H interstitial in amorphous InGaZnO₄, charge: 0, H–Zn bond: 1.75 Å, nearest O to H: 2.52 Å; DFT-r2SCAN (remark: a learned potential made the glass); Bader charge of H: -0.10 e
Pd₂Si (P6̄2m), free-standing [21̄1̄0] nanowire (d = 0.47 nm), 8 atoms/cell, cell formula Pd₅Si₃; DFT-r2SCAN (remark: partly reconstructed from the ideal cut; magnetic here, unlike the bulk, perhaps spuriously); average bond length change upon relaxation from the ideal cut: -0.1 %; maximum wire width measured from nucleus to nucleus: 3.8 Å
amorphous gallium zinc oxide with an atomic Ga:Zn ratio of 5:1, Ga atom (bonded to 5 O; 2.44 Å from the defect) at interstitial H (charge -1; as H on metal; nearest metals Ga at 1.6 Å, Ga at 2.4 Å, Ga at 2.9 Å, Ga at 3.0 Å and Zn at 3.1 Å); LAK on r²SCAN geometries (remark: such values missed their lab check; a learned potential made the glass; usually not the lowest form at this charge); ⁷¹Ga quadrupole coupling constant (C_Q): 18.3 MHz
the reaction CH3O* → HCHO* + H* on Al/Co-terminated CoAl(110); r²SCAN+rVV10//rev-vdW-DF2 (remark: the same calculation in rev-vdW-DF2 missed its lab check; the slab's lower magnetic state isn't used); activation barrier relative to the adsorbed reactant: 0.83 eV
Si-I, Re at an interstitial site, ground-state configuration in each charge state; DFT-r2SCAN; isotropic elastic dipole in charge state 0 (positive for lattice expansion): 0.0 eV
Mo(C2H4)F4 adsorbed on Mo(110); r²SCAN+rVV10//rev-vdW-DF2 (remark: the same calculation in rev-vdW-DF2 missed its lab check; some starts fell apart, so it may be short-lived); formation energy ΔE_f with respect to solid molybdenum and gaseous CH₄, HF and H₂: -3.38 eV
breaking of the Si-O bond in a cluster model of SiO₂, Si(OSiH₃)₂F-OSiH₃, on reaction with OH⁻ in the aqueous phase, explicit solvation by 3 further H2O, 1 mol dm⁻³ etchant, by an associative mechanism; ωB97M-V/C-PCM//B3LYP-D4 (remark: this method missed its lab check; no saddle was found, so a constrained structure stands in for it); Gibbs free energy of the first transition state (Si-O bond formation) relative to the separated reactants at 25 °C: 47.0 kJ mol⁻¹
a free-standing (100) film of 8 cation layers cut from brookite (Pbca) TiO2, indexed on a 9.2 × 5.4 × 5.1 Å cell, bare; r²SCAN+rVV10 (remark: not checked against measurements; the k-mesh can miss a band edge); ionisation energy I (mean of top and bottom faces): 8.04 eV; EA (average of both surfaces): 5.35 eV; calculated band gap E_g (counting any surface states): 2.7 eV
amorphous gallium zinc oxide with an atomic Ga:Zn ratio of 1:5, Zn atom (neighbours O at 1.89, 1.93, 1.94 and 2.02 Å; nearest metal Ga at 2.95 Å; 3.18 Å from the defect) at an O vacancy (charge +1; the missing O was bonded to 2 Ga and 1 Zn; nearest metals Ga at 1.4 Å, Ga at 1.7 Å, Zn at 2.6 Å, Zn at 3.1 Å and Zn at 3.2 Å); HSE06 on r²SCAN geometries (remark: not checked against measurements; a learned potential made the glass; the structure isn't a minimum in HSE06; the isotropic part lacks core polarization; this form is never the stable one in HSE06); ⁶⁷Zn isotropic hyperfine parameter A_iso: -4.4 MHz; principal ⁶⁷Zn HFCC (smallest in magnitude): -4.2 MHz; intermediate-magnitude ⁶⁷Zn A-tensor principal component: -4.4 MHz; largest-magnitude principal component of the zinc-67 hyperfine interaction: -4.5 MHz
Rh(C₂H₅)(CO)₂* → Rh(C₂H₄)(CO)₂* + H* on Al/Rh-terminated RhAl(110); harmonic transition-state theory on rev-vdW-DF2 (remark: this method missed its lab check on barriers; the barrier may be too low, as DFT didn't follow the whole path); log10 of the rate constant of the forward reaction in s⁻¹ at 200 °C: 9.6; log10 of the rate constant of the forward reaction in s⁻¹ at 300 °C: 10.1; log10 of the rate constant of the forward reaction in s⁻¹ at 400 °C: 10.5; log10 of the reverse rate constant in s⁻¹ at 300 °C, per site at unit coverages: 4.2
Ni(PF₃)₄/hydroxylated α-Al₂O₃(0001), bridging OH density 15.3 nm⁻², intact molecule, surface coverage 0.73 nm^-2; r²SCAN+rVV10 (remark: not checked against measurements); energy of adsorption, negative when adsorption is favorable: -0.75 eV
free-standing ZrO₂ slab (parent phase: polar orthorhombic Pca21, orientation: (111), cation layers: 5), slab at +3% equibiaxial strain, polar axis along [001], coverage of 1 OH⁻ (positive face) and 1 H⁺ (negative face) per 49 Å²; r²SCAN+rVV10 (remark: the same calculation in HSE06 missed its lab check; sensitive to the arrangement of H; the k-mesh can miss a band edge); bulk-referenced ionization potential of the positively polarized surface: 7.01 eV; bulk-referenced ionization potential of the negatively polarized surface: 6.21 eV
single Sn atom on freestanding graphene with a double vacancy; r²SCAN+rVV10 (remark: not checked against measurements; the highest hop lies on one face, not in the crossing; leaving the opening costs more); permeation barrier across the sheet, referenced to the lowest-energy site: 2.18 eV
wurtzite Al0.75Sc0.25N with Zr on 6.25% of the cation sites and compensating vacancies on 2.08% of the cation sites, (0001) film at -3% biaxial strain, one quasi-random Al32Sc12Zr3N48 cell; DFT-r2SCAN (remark: the same calculation in r2SCAN+rVV10 missed its lab check); thickness-mode electromechanical coupling coefficient kt²: 8.8 %
N₂H₄* → 2 NH₂* on Cl-precovered Rh(111) (4.0 Cl/nm²), cell cross-section 1.01 nm^2; RPBE//rev-vdW-DF2; activation barrier relative to the adsorbed reactant: 0.48 eV; reverse E_a relative to isolated adsorbed products: 1.39 eV; E_TS(covered) − E_TS(clean), both relative to the gas phase: 0.16 eV
bare Ru(0001), tetrakis(dimethylamido)hafnium adsorbed on a full inhibitor layer of benzenethiol (bound by PhSH → C6H5* + S* + ½ H2; 1.9 per nm²), 1.57 nm² cell; r²SCAN+rVV10; minimum Hf(molecule)–S(inhibitor) distance: 3.95 Å; height of the precursor's Hf relative to the undisturbed layer's topmost non-H atom: 3.4 Å; total Bader charge of the adsorbed molecule: 0.02 e
the reaction SiH2N(CH3)2* → N(CH3)2* + SiH2* on Co/Si-terminated CoSi(100); optB88-vdW//rev-vdW-DF2 (remark: not checked against measurements); energy of reaction with all species adsorbed separately: 0.27 eV
C (Fd-3m), F on C's site, charge +2, spin 1/2, about C3v symmetry, nucleus: C with 4 C at 1.53 to 1.57 Å, 2.31 Å from the atom with the most spin, mean of 6 alike; DFT-HSE06; ¹³C hyperfine tensor eigenvalue with the smallest absolute value: 10.9 MHz; principal ¹³C hyperfine coupling constant of intermediate magnitude: 11.0 MHz; ¹³C hyperfine principal value A_zz (largest in magnitude): 14.9 MHz; core spin-polarisation contribution to the ¹³C Fermi contact term: -0.93 MHz
amorphous SiO2, one CO2 molecule, at one cell's bottleneck, in a ring of 7 Si and 7 O atoms, centred 2.06 Å from the nearest atom of the undisturbed glass, closest contact C to O 2.55 Å, at the transition state; r²SCAN+rVV10 (remark: a learned potential made the glass); harmonic vibrational frequency of the guest's 7th highest mode with the glass atoms frozen: 160 cm-1; harmonic vibrational frequency of the guest's 8th highest mode with the glass atoms frozen: 150 cm-1
excess Mo atom in non-crystalline Zr₂Al₂O₇, charge state q = +6, electron chemical potential at midgap, average over the cells' most stable sites; DD-PBE0 on r²SCAN geometries (remark: not checked against measurements; a learned potential made the glass); solution energy relative to a free molybdenum atom: -2.29 eV
reaction Ti(NH3)CpCl2* → TiCpCl2* + NH3* on N/Ti-terminated TiN(100); rev-vdW-DF2; length of the breaking Ti-N bond in the transition state: 2.44 Å; TS imaginary mode frequency with a frozen slab (absolute value): 56 cm-1; net Bader charge of the adsorbate at the transition state: -0.32 e; ΔZPE‡ (forward): -0.02 eV
water attack facilitated by H₂SO₄(aq) on the SiN_x model cluster SiF₃-NHSiH₃ with rupture of the Si–N bond, 3 extra explicit H2O, [preassociated etchant] = 1 M, associative mechanism; LC-ωPBE-D3(BJ)/SMD//B3LYP-D4 (remark: this method missed its lab check); relative Gibbs energy of the pre-reactive complex (25 °C, separated reactants as zero): 27.0 kJ mol⁻¹; Gibbs free energy of the first transition state (Si-O bond formation) relative to the separated reactants at 25 °C: 44.7 kJ mol⁻¹; free energy of intermediate 1 (adduct) at 25 °C with respect to the separated reactants: 19.2 kJ mol⁻¹; Gibbs free energy of the second transition state (H transfer) relative to the separated reactants at 25 °C: 21.5 kJ mol⁻¹; free energy of intermediate 2 (an adduct) with respect to the isolated reactants at 25 °C: 13.6 kJ mol⁻¹; Gibbs energy of the third activated complex (Si-O bond forming) minus the summed Gibbs energies of the individual reactants at 25 °C: 21.2 kJ mol⁻¹
(100)-oriented CoO with a clean surface, reaction Co(acac)2* + 2 H* (on O) → Co vacancy holding 2 H + Co(acac)2(g) at a top Co atom (originally bonded to 5 O), 1.42 nm^2 surface supercell; HSE06-D3(BJ)//r²SCAN+rVV10 (remark: not checked against measurements; a structure isn't fully relaxed; another spin state is close in energy); desorption energy of the etching product: 2.57 eV
4H-SiC (P63mc), S on Si's site, 4H polytype, charge 0, on the Si site with 4 C at 1.88 to 1.89 Å, atom: C with 1 S at 1.80 Å and 3 Si at 1.87 to 1.95 Å, 1.8 Å from the defect; PBEsol ΔSCF on r²SCAN geometries (remark: such values missed their lab check); C 1s core-level shift relative to the same site in the perfect crystal: 1.19 eV; C 1s core-level binding energy shift relative to the average over C sites in the perfect crystal: 1.16 eV